Simulation summary

SOGGA11 predicts that Ti<sub>2</sub>Zr<sub>2</sub>SeS<sub>7</sub> (No. 8) (remark: doubtful: it includes the strain energy of another functional's geometry) has an energy of mixing from ZrTiSe4 and ZrTiS4 in the P2/m structure of -6.302 meV/atom.